| formula | case | functional | d_min(H–In), q = +1 [angstrom] |
|---|---|---|---|
| 3R-indium monoselenide | hydrogen at an interstitial site (H_i) | DD-RSH-CAM | 1.85 |